Simulation summary

| formula | symmetry | method | enthalpy of formation [eV per atom] |
|---|---|---|---|
| AgTe | C2/m | r²SCAN+rVV10 | 0.0 |
| Hg4InBr | P-1 | DFT-r2SCAN | -0.2 |
| Ac2MoSbO8 | No. 2 | r²SCAN+U | -2.7 |
| MnCu4Au | No. 216 | DFT-r2SCAN | -0.1 |
| Li3Mg13 | No. 38 | DFT-r2SCAN | 0.0 |
| FrRb2HgF6 | P21/c | DFT-r2SCAN | -2.3 |
| YFeO4 | I41/amd | r²SCAN+U | -2.2 |
| Ag2GaSe3 | Cc | r²SCAN+rVV10 | -0.3 |
| Sr2GeF8 | No. 12 | DFT-r2SCAN | -3.6 |
| LaWFe11 | Imm2 | DFT-r2SCAN | 0.1 |
| bismuth orthotantalate (BiTaO4) | No. 15 | DFT-r2SCAN | -2.3 |
| Sc2ZnSe | No. 63 | DFT-r2SCAN | -1.1 |
| ScPt6Zn5 | No. 65 | DFT-r2SCAN | -0.8 |
| Ba2MgIn7 | No. 115 | DFT-r2SCAN | -0.5 |
| Hf2TaBi | No. 123 | DFT-r2SCAN | -0.1 |
| Na5InBr6 | No. 12 | r²SCAN+rVV10 | -1.6 |
| Ca2FeO4 | I41/acd | r²SCAN+U | -2.5 |
| BaCu2GeSe4 | No. 23 | r²SCAN+rVV10 | -0.8 |
| TiBrCl2 | No. 38 | r²SCAN+U+rVV10 | -1.7 |
| Au4BiSb | No. 216 | DFT-r2SCAN | 0.1 |
| Nb2V4Zn3N3 | No. 15 | DFT-r2SCAN | -0.8 |
| Sc5Ni3 | No. 193 | DFT-r2SCAN | -0.3 |
| Sc5MnCo6 | No. 71 | DFT-r2SCAN | -0.2 |
| Y3Ga7Al2 | Cmmm | DFT-r2SCAN | -0.5 |